LAK on r2SCAN geometries run on InGaZnO4 (amorphous), O atom (neighbours Ga at 1.89 Å (which has 4 O), Zn at 1.93 Å (4 O), In at 2.02 Å (4 O); 3.0 Å from the defect) at an O vacancy with one H 4.1 Å away (charge 0; as H on metal; the missing O was bonded to 2 In, 1 Ga and 1 Zn; the metals nearest to the vacant site are In at 1.9 Å, In at 2.1 Å, Zn at 2.2 Å, Ga at 3.3 Å and Ga at 3.4 Å) (remark: a learned potential made the glass; it may ionize in a larger cell; this form is never the stable one in HSE06) finished: site-projected s spin magnetisation (PAW sphere) = 0.004 electrons, p-projected spin density integrated over the atomic PAW sphere = 0.056 electrons
LAK on r2SCAN geometries run on non-crystalline Ga-Zn oxide of metal composition Ga:Zn = 1:5, Zn atom (neighbours O at 1.96, 2.00, 2.12 and 2.20 Å; H at 1.88 Å; nearest metal Zn at 2.74 Å; 1.88 Å from the defect) at an O vacancy holding one H (charge 0; as H on metal; the missing O was bonded to 4 Zn; nearest metals Zn at 1.9 Å, Zn at 1.9 Å, Zn at 2.2 Å, Zn at 2.7 Å and Zn at 2.9 Å) (remark: a learned potential made the glass; it may ionize in a larger cell; this form is never the stable one in HSE06) finished: site-projected s spin magnetisation (PAW sphere) = 0.004 electrons, p-projected spin density integrated over the atomic PAW sphere = 0.005 electrons, spin-up minus spin-down d occupation in the atom's PAW sphere = 0.003 electrons
r²SCAN run on non-crystalline In-Ga oxide of metal composition In:Ga = 1:2, O atom (neighbours Ga at 1.87 Å (which has 5 O), Ga at 1.87 Å (3 O), Ga at 1.88 Å (4 O); 2.77 Å from the defect) at an O vacancy holding one H (charge 0; as H on metal; the missing O was bonded to 2 In and 2 Ga; nearest metals Ga at 1.8 Å, In at 2.0 Å, In at 2.3 Å, Ga at 2.5 Å and Ga at 3.7 Å) (remark: a learned potential made the glass; it may ionize in a larger cell; this form is never the stable one in HSE06) finished: site-projected s spin magnetisation (PAW sphere) = 0.010 electrons, p-projected spin density integrated over the atomic PAW sphere = 0.043 electrons
LAK on r2SCAN geometries run on amorphous mixed oxide of indium, gallium and zinc in the atomic proportions 3:1:1, O atom (neighbours Ga at 1.84 Å (which has 4 O), Ga at 1.85 Å (3 O), Zn at 1.94 Å (4 O); 5.02 Å from the defect) at an O vacancy holding one H (charge 0; as H on metal; the missing O was bonded to 2 In and 2 Zn; nearest metals Zn at 1.8 Å, In at 2.1 Å, Zn at 2.5 Å, In at 2.5 Å and Zn at 3.7 Å) (remark: a learned potential made the glass; it may ionize in a larger cell; this form is never the stable one in HSE06) finished: site-projected s spin magnetisation (PAW sphere) = 0.010 electrons, p-projected spin density integrated over the atomic PAW sphere = 0.044 electrons